Task: estimate the PET-OMat-S (machine-learned potential) result for Sc2AsSe in P63/mmc.
Answer: E_form -1.54 eV per atom

Q: What does r2SCAN give for AuH5Rb2 in I4mm, No. 107?
A: The E_form is -0.21 eV per atom.

Task: estimate the PET-OMat-S (machine-learned potential) result for Ba4Pd4SeTe3 in Imm2, No. 44 (+2% biaxial strain in the (010) plane) (remark: without LO-TO splitting).
Answer: highest phonon wavenumber at q = 0 (without LO–TO splitting) 131 cm⁻¹

Q: What does HSE06 give for BrHORb2 in P2_1/m, No. 11 (+0.5% uniaxial strain along [001])?
A: The calculated energy band gap is 4.98 eV.

Task: estimate the Stillinger-Weber (force field) result for Cd7S2Se2Te3 in R3m (remark: without LO-TO splitting).
Answer: highest phonon wavenumber at q = 0 (without LO–TO splitting) 347 cm⁻¹

Task: estimate the PET-MAD-S 1.6 (machine-learned potential) result for BeSe2Zn in Pmc2_1, No. 26.
Answer: energy difference ΔE with respect to the Pmn21 phase 4.41 meV/atom

Task: estimate the r2SCAN result for Si2Sn in Imma, No. 74 (-0.75% biaxial strain in the (001) plane).
Answer: maximum first-shell bond length around tin 2.753 angstrom and εzz (z normal to the (001) plane) 0.643 %

Q: What does r2SCAN give for P4Pb4Ru in P1, No. 1?
A: The crystal density is 7.922 g/cm^3, the average distance from each atom to its closest neighbor is 2.504 angstrom, the unit-cell parameter a is 5.615 angstrom, the cell length b is 6.391 angstrom, the lattice constant c is 6.992 angstrom and the average distance from the Pb site to its 4 nearest neighbors is 2.728 angstrom.